v2-sregTM gives NbSnS2Se2 (space group P-3m1) (+1% biaxial strain in the (0001) plane, other dimensions held) a DOS within ~0.2 eV of EF of 0.386 states/eV per atom.
LDA predicts that MnCuZn₆ (space group P4/mmm) (+3% biaxial strain in the (001) plane, other dimensions held) has a DOS within ~0.2 eV of EF of 0.358 states/eV per atom, a near-EF spin polarization of -25.29 % and a maximum spin magnetic moment on a single atom of 2.937 μB.
HSE06+D3(BJ) predicts that Hf₂PtS₄Te₂ (space group P3m1) (on the lattice of Hf2ZrS4Te2) has a calculated bandgap energy of 0.00 eV.
r2SCAN+rVV10 predicts that Sn₃O₄ (space group P2₁/c) (-1.5% biaxial strain in the (100) plane) has a longest Sn–neighbour distance in the first coordination sphere of 2.108 Å and a strain along the (100) plane normal of 0.923 %.
HSE12s predicts that FeCoMn (space group Pnma) (+1% uniaxial strain along [010]) has an average volume per atom of 10.3 Å³ per atom.
GGA-PBEsol predicts that Mg₂NiO₄ (space group Cmmm) (remark: doubtful) has an effective mass of electrons of 1.08 mₑ.
r²SCAN predicts that LuAuO₂ (space group R3̄m) has an orientationally averaged effective hole mass (harmonic average) of 0.522 mₑ, a GH of 31.51 GPa, an E_VRH of 87.61 GPa, a C11 of 186.7 GPa and a C12 of 67.64 GPa.
r²SCAN predicts that MnNiZn2 (space group I4/mmm) (at 3 GPa) has a cell parameter a of 3.743 Å, a c-axis lattice parameter of 7.104 Å, a density of 8.154 g/cm^3, a mean NN distance of 2.580 Å and an average of the 12 shortest interatomic distances from the Ni site of 2.602 Å.
GGA-PBEsol gives LiTiSe₂ (space group P3̄m1) (at 4 GPa) a Debye temperature ΘD from the average sound velocity of 403.3 K.
r²SCAN gives Cs₂ReF₆ (space group P3̄m1) (-0.75% biaxial strain in the (0001) plane) a maximum spin magnetic moment on a single atom of 2.567 μB, a strain energy per atom of 0.568 meV per atom and a mean in-plane normal stress in the tension-positive convention of -0.376 GPa.
WC predicts that Ta₃N₅ (space group Cmcm) has an orientationally averaged effective hole mass (harmonic average) of 0.529 mₑ.
SevenNet-0 (machine-learned potential) predicts that Pb₃Mg₃SSe₅ (space group P3m1) has an average volume per atom of 24.8 Å³ per atom.